First-principles data

Within r²SCAN+rVV10, a Si dangling bond (backed by three C) near the interface of SiO2 on the polar faces of 4H-SiC (0.8 Å into the 4H-SiC from interface 1, the Si face, (0001), of 4H-SiC against SiO2, total charge 0, reaction: Si-H + NH3 → Si-NH2 + H2) (remark: one path at one site in one model; the bonds that change differ from those named; a higher saddle may be missing; not checked against measurements) is found to have a ΔE_TS relative to a lone neutral passivated DB and NH₃ gas of 1.80 eV.